Calculations on Cu4CaP2 [R-3m] (+1% biaxial (0001) strain at constant perpendicular cell length) with hybrid DFT (HSE06) yield a calculated electronic band gap of 0.00 eV.
With hybrid DFT (HSE06), we obtain for Cu5Ge [P2/m] a calculated electronic band gap of 0.00 eV.
With rVV10, we obtain for Hf2SSe2Te [P3m1] (on the lattice of Ge2SSe2Te) a calculated electronic band gap of 0.00 eV.
With hybrid DFT (HSE06), we obtain for V4SnTe8 [F-43m] a calculated electronic band gap of 0.00 eV.
With DFT-PBEsol, we obtain for Al5CuRh4 [P-6m2] (cell parameters taken from Ag4CuAl5) a calculated electronic band gap of 0.00 eV.
Calculations on FeNi5 [P-6m2] with OFR2 yield a calculated electronic band gap of 0.00 eV.
With r2SCAN0, we obtain for AlCoMnTa [F-43m] (pressurized to 4.5 GPa) a calculated electronic band gap of 2.45 eV.
Calculations on MgGePN [I212121] with hybrid DFT (HSE06) yield a calculated electronic band gap of 1.14 eV.
Calculations on AlZnPSe [R3m] (+1.6% (0001) biaxial strain) with rSCAN yield a calculated electronic band gap of 2.45 eV.
Calculations on cubic barium fluoride (+1.6% (110) biaxial strain) with DFT (LDA) yield a calculated electronic band gap of 6.38 eV. When unstrained BaF2 (Fm-3m) is measured, the band gap is 10.59 eV.
With DD-RSH-CAM, we obtain for Zn4SnSe5 [Imm2] (+1% biaxial (001) strain at constant perpendicular cell length) a calculated electronic band gap of 1.67 eV.
Calculations on TaLaBa2O6 [C2/m] (-3% (001) biaxial strain) with evGW0@r2SCAN yield a calculated electronic band gap of 5.17 eV.